Simulation summary

crystal, system, theory, remark, result
gaseous GeH2⁻, "doublet, anion of: germylene", ωB97X-D3(BJ), -, Hirshfeld charge on the Ge atom -0.63 e; Hirshfeld charge on each H atom -0.18 e; Hirshfeld spin population on the Ge atom 0.93; Hirshfeld spin population on each H atom 0.03
gaseous Ge(OMe)4, name: tetramethoxygermane, ωB97X-D3(BJ), -, Hirshfeld charge on the Ge atom 0.64 e; Hirshfeld charge on each methoxo ligand -0.16 e
gaseous GeF2Br⁺, "singlet, cation of: bromodifluorogermyl radical", ωB97X-D3(BJ), -, Hirshfeld charge on the Ge atom 0.93 e; Hirshfeld charge on each F atom -0.10 e; Hirshfeld charge on the Br atom 0.27 e
gaseous GeH2MeCl⁻, "doublet, anion of: chloro(methyl)germane", ωB97X-D3(BJ), the ion is at best metastable, Hirshfeld charge on the Ge atom 0.04 e; least positive Hirshfeld charge on one lone H on the central Ge -0.15 e; most positive Hirshfeld charge on one lone H on the central Ge -0.12 e; Hirshfeld charge on the methyl ligand -0.21 e; Hirshfeld charge on the Cl atom -0.56 e; Hirshfeld spin population on the Ge atom 0.61
gaseous GeMe(OH)⁻, "doublet, anion of: hydroxo(methyl)germanium", ωB97X-D3(BJ), -, Hirshfeld charge on the Ge atom -0.36 e; Hirshfeld charge on the methyl ligand -0.30 e; Hirshfeld charge on the hydroxo ligand -0.34 e; Hirshfeld spin population on the Ge atom 0.84; Hirshfeld spin population on the methyl ligand 0.09; Hirshfeld spin population on the hydroxo ligand 0.07
gaseous GeFCl2⁺, "singlet, cation of: dichlorofluorogermyl radical", ωB97X-D3(BJ), -, Hirshfeld charge on the Ge atom 0.83 e; Hirshfeld charge on the F atom -0.11 e; Hirshfeld charge on each Cl atom 0.14 e
gaseous Ge(SiH3)3⁻, "singlet, anion of: tris(silyl)germanium", ωB97X-D3(BJ), -, Hirshfeld charge on the Ge atom -0.30 e; Hirshfeld charge on each silyl ligand -0.23 e
gaseous GeCl3(OiPr)⁺, "doublet, cation of: trichloro(isopropoxy)germane", ωB97X-D3(BJ), the ion is at best metastable, Hirshfeld charge on the Ge atom 0.52 e; least positive Hirshfeld charge on one Cl atom -0.02 e; most positive Hirshfeld charge on one Cl atom -0.01 e; Hirshfeld charge on the isopropoxo ligand 0.52 e; Hirshfeld spin population on the Ge atom 0.01; lowest Hirshfeld spin population on one Cl atom 0.00
gaseous Ge(allyl)Me3, name: (allyl)trimethylgermane, ωB97X-D3(BJ), -, Hirshfeld charge on the Ge atom 0.40 e; Hirshfeld charge on the allyl ligand -0.11 e; Hirshfeld charge on each methyl ligand -0.10 e
gaseous GeF3, name: trifluorogermyl radical, ωB97X-D3(BJ), -, Hirshfeld charge on the Ge atom 0.64 e; Hirshfeld charge on each F atom -0.21 e; Hirshfeld spin population on the Ge atom 0.69; Hirshfeld spin population on each F atom 0.10
gaseous GeF3Br⁻, "doublet, anion of: bromotrifluorogermane", ωB97X-D3(BJ), -, Hirshfeld charge on the Ge atom 0.33 e; least positive Hirshfeld charge on one F atom -0.33 e; most positive Hirshfeld charge on one F atom -0.30 e; Hirshfeld charge on the Br atom -0.40 e; Hirshfeld spin population on the Ge atom 0.48; lowest Hirshfeld spin population on one F atom 0.04
gaseous GeMe3(acac)⁻, "doublet, anion of: (acetylacetonato)trimethylgermane", ωB97X-D3(BJ), the ion is at best metastable, Hirshfeld charge on the Ge atom 0.46 e; least positive Hirshfeld charge on one methyl ligand -0.25 e; most positive Hirshfeld charge on one methyl ligand -0.18 e; Hirshfeld charge on the acetylacetonato ligand -0.86 e; Hirshfeld spin population on the Ge atom 0.02; lowest Hirshfeld spin population on one methyl ligand 0.00